Formula  System  Method  Remark  Bond length F-Al [Å]
AlN(0001) with 3/4 ML of F (1 ML = one per top-layer Al atom)  surface F atom (bonded to Al; 0.3 Å below the adsorbate-free surface's top heavy atom) beside intact adsorbed CO, adsorption density 1.00 nm⁻²  r²SCAN+rVV10  the slab has an unscreened polarization field; a bond of the surface opens  1.73